First-principles data

the gas-phase dissociation In(allyl)Me2⁺ → InMe2⁺ + allyl was studied in ωB97M-V//ωB97X-D3(BJ) (remark: not checked against measurements), where its dissociation energy D_0 equals 0.83 eV. Within ωB97M-V//ωB97X-D3(BJ), the gas-phase dissociation PS2⁺ (rearranged) → PS⁺ + S (remark: not checked against measurements) is found to have a dissociation energy D_0 of 2.66 eV. Within ωB97M-V//ωB97X-D3(BJ), the dissociation of gaseous AlH(CF<sub>3</sub>)⁻ into AlH⁻ and CF<sub>3</sub> (remark: not checked against measurements) is found to have a dissociation energy D_0 of 3.67 eV. the gas-phase reaction GeBr<sub>2</sub>I<sub>2</sub>⁻ → GeBrI<sub>2</sub>⁻ + Br was studied in ωB97M-V//ωB97X-D3(BJ) (remark: not checked against measurements), where its dissociation energy D_0 equals 1.59 eV. Within ωB97M-V//ωB97X-D3(BJ), the breakup of the free negative ion SnI<sub>2</sub>⁻ into SnI and I⁻ fragments (remark: not checked against measurements) is found to have a dissociation energy D_0 of 1.53 eV. the breakup of the free negative ion ReH<sub>2</sub>⁻ into ReH and H⁻ fragments was studied in ωB97M-V//ωB97X-D3(BJ) (remark: not checked against measurements), where its dissociation energy D_0 equals 3.27 eV. Within ωB97M-V//ωB97X-D3(BJ), the LuF⁺ + O dissociation pathway of isolated LuOF⁺ (remark: not checked against measurements) is found to have a dissociation energy D_0 of 3.84 eV. Within ωB97M-V//ωB97X-D3(BJ), the gas-phase dissociation MoCp(allyl)(CO)2⁻ (rearranged) → MoCp(CO)2 + allyl⁻ (remark: not checked against measurements) is found to have a dissociation energy D_0 of 3.13 eV. Within ωB97M-V//ωB97X-D3(BJ), the TaF<sub>3</sub>(NCO)⁺ + F dissociation pathway of isolated TaF<sub>4</sub>(NCO)⁺ (remark: not checked against measurements) is found to have a dissociation energy D_0 of 2.23 eV. Within ωB97M-V//ωB97X-D3(BJ), the breakup of the free negative ion RuHCl<sub>3</sub>⁻ into RuHCl<sub>2</sub> and Cl⁻ fragments (remark: not checked against measurements; a ground state's spin is unsure) is found to have a dissociation energy D_0 of 2.32 eV. the gas-phase dissociation PhNMe2⁺ → C8H10N⁺ (SMILES [CH2]N(C)c1ccccc1) + H (parent molecule: N,N-dimethylaniline) was studied in ωB97M-V//ωB97X-D3(BJ) (remark: not checked against measurements), where its dissociation energy D_0 equals 2.27 eV. the dissociation of gaseous ZrCl<sub>3</sub>(NCO)⁻ into ZrCl<sub>3</sub> and NCO⁻ was studied in ωB97M-V//ωB97X-D3(BJ) (remark: not checked against measurements), where its dissociation energy D_0 equals 3.19 eV. Within ωB97M-V//ωB97X-D3(BJ), the gas-phase dissociation ZrCl3(acac)⁺ → ZrCl2(acac) + Cl⁺ (acac: acetylacetonato) (remark: not checked against measurements) is found to have a dissociation energy D_0 of 8.20 eV. the gas-phase dissociation AlH(iPr)⁺ → AlH + iPr⁺ was studied in ωB97M-V//ωB97X-D3(BJ) (remark: not checked against measurements), where its dissociation energy D_0 equals 2.31 eV. the gas-phase dissociation Ru(OMe)3⁺ → Ru(OMe)2⁺ + OCH3 was studied in ωB97M-V//ωB97X-D3(BJ) (remark: not checked against measurements; a ground state's spin is unsure), where its dissociation energy D_0 equals 2.70 eV. the dissociation of gaseous Ni(NH<sub>2</sub>)<sub>2</sub>⁻ into Ni(NH<sub>2</sub>)⁻ and NH<sub>2</sub> was studied in ωB97M-V//ωB97X-D3(BJ) (remark: not checked against measurements; a structure keeps a stray imaginary mode; a ground state's spin is unsure), where its dissociation energy D_0 equals 3.83 eV. Within ωB97M-V//ωB97X-D3(BJ), the gas-phase dissociation GeH2(NMe3)⁻ (in loosely held pieces) → GeH2⁻ + NMe3 (remark: not checked against measurements) is found to have a dissociation energy D_0 of 0.19 eV. Within ωB97M-V//ωB97X-D3(BJ), the MoOI<sub>2</sub>⁺ + O dissociation pathway of isolated MoO<sub>2</sub>I<sub>2</sub>⁺ (remark: not checked against measurements) is found to have a dissociation energy D_0 of 4.64 eV. the gas-phase dissociation SnMe(OH)⁻ → Sn(OH) + CH3⁻ was studied in ωB97M-V//ωB97X-D3(BJ) (remark: not checked against measurements), where its dissociation energy D_0 equals 3.00 eV. Within ωB97M-V//ωB97X-D3(BJ), the gas-phase dissociation Nb(OEt)3⁺ → Nb(OEt)2⁺ + OEt (remark: not checked against measurements; a structure keeps a stray imaginary mode) is found to have a dissociation energy D_0 of 5.01 eV. Within ωB97M-V//ωB97X-D3(BJ), the gas-phase dissociation TaCl4(OSiMe3)⁺ (in loosely held pieces) → TaCl4 + OSiMe3⁺ (rearranged) (remark: not checked against measurements) is found to have a dissociation energy D_0 of 1.49 eV. Within ωB97M-V//ωB97X-D3(BJ), the gas-phase dissociation Ge(tBu)Cl3⁻ → GeCl3⁻ + tBu (remark: not checked against measurements) is found to have a dissociation energy D_0 of 0.46 eV. the gas-phase dissociation PH(iPr)⁻ → PH + iPr⁻ was studied in ωB97M-V//ωB97X-D3(BJ) (remark: not checked against measurements), where its dissociation energy D_0 equals 4.03 eV. Within ωB97M-V//ωB97X-D3(BJ), the gas-phase dissociation Pb(OH)⁻ → Pb + OH⁻ (remark: not checked against measurements; an atom's spin-orbit lowering may be too small) is found to have a dissociation energy D_0 of 1.85 eV.